formula; case; functional; remark; result
reaction Ru(cymene)(chd)* → Ru(cyclo[C(C(CH3)2)CHCHC(CH3)CHCH])(chd)* + H* on Ru(0001) precovered with 5.0 H per nm²; 1.59 nm² cell, chd: 1,3-cyclohexadiene, cymene: p-cymene; optB88-vdW//rev-vdW-DF2; "the same calculation in rev-vdW-DF2 missed its lab check on clean surfaces' barriers; the search may have missed a lower arrangement of the layer"; "activation barrier from the adsorbed reactant 0.39 eV; energy of the transition state less that on the clean surface, both relative to the gas 0.14 eV"
surface reaction MoOF_ads → MoO_ads + F_ads on single-crystal Mo(321); -; r2SCAN+rVV10//rev-vdW-DF2; the same calculation in rev-vdW-DF2 missed its lab check; activation barrier from the adsorbed reactant 0.44 eV